First-principles data

1. rhombohedral La5Al9 (space group R-3m, #166): r²SCAN DOS(EF) 0.67 per eV per atom
2. orthorhombic Y6Ni2Ge (space group Immm, #71): r²SCAN DOS(EF) 0.92 per eV per atom
3. Fe3S4 (space group P-1): r²SCAN DOS(EF) 0.33 per eV per atom
4. A15 Nb3Pt (space group Pm-3n, #223): r²SCAN DOS(EF) 1.36 per eV per atom
5. trigonal Y3N2S (space group P-3m1, #164): r²SCAN DOS(EF) 0.18 per eV per atom
6. tetragonal La2Ni2In (space group P4/mbm, #127): r²SCAN DOS(EF) 0.69 per eV per atom
7. orthorhombic PtInS (space group Pmn2_1, #31): r²SCAN DOS(EF) 0.26 per eV per atom
8. orthorhombic SrLaAg3 (space group Cmcm, #63): r²SCAN DOS(EF) 0.55 per eV per atom
9. tetragonal LaYSi (space group P4/nmm, #129): r²SCAN DOS(EF) 0.53 per eV per atom
10. hexagonal Ti4ZnC2S (space group P-6m2, #187): r²SCAN DOS(EF) 0.37 per eV per atom
11. monoclinic AgAuSe (space group P2_1, #4): r2SCAN+rVV10 DOS(EF) 0.016 per eV per atom
12. Ca2Ag5Zn (space group Cmcm): r²SCAN DOS(EF) 0.36 per eV per atom
13. YScMg (space group I4mm): r²SCAN DOS(EF) 0.72 per eV per atom
14. Hf3GeCN (space group P-3m1): r²SCAN DOS(EF) 0.27 per eV per atom
15. tetragonal BaSrNiO4 (space group I4mm, #107): r2SCAN+U DOS(EF) 0.59 per eV per atom
16. monoclinic La3RuI3 (space group P2_1/m, #11): r2SCAN+rVV10 DOS(EF) 0.15 per eV per atom
17. Zn3Rh3O8 (space group R-3m): r²SCAN DOS(EF) 0.20 per eV per atom
18. tetragonal Ca2MgAl (space group P4/mmm, #123): r²SCAN DOS(EF) 0.51 per eV per atom
19. tetragonal ZrCo2RuB (space group P4/mmm, #123): r²SCAN DOS(EF) 0.38 per eV per atom
20. Pd5Cu3 (space group Fmmm): r²SCAN DOS(EF) 0.71 per eV per atom
21. trigonal MgHf2P3 (space group P-3m1, #164): r²SCAN DOS(EF) 0.20 per eV per atom
22. monoclinic CaPt2Al3 (space group C2/m, #12): r²SCAN DOS(EF) 0.34 per eV per atom
23. Sc3PtGaAl2Ge2 (space group Amm2): r²SCAN DOS(EF) 0.46 per eV per atom
24. tetragonal Zr4Co3Ga16 (space group P4/mmm, #123): r²SCAN DOS(EF) 0.34 per eV per atom